Within r2SCAN on HSE06 geometries, interstitial nitrogen in β-silicon nitride (charge 0, spin 1/2, about Cs symmetry, nucleus: N with 3 Si at 1.71 to 1.74 Å, 2.73 Å from the atom with the most spin, mean of 2 alike) (remark: in a test radical the isotropic part was over 25% off the all-electron value) is found to have an a$_{iso}$(¹⁴N) of 5.69 MHz and an axial part b of the ¹⁴N hyperfine interaction (A∥ = a$_{iso}$ + 2b) of 0.82 MHz.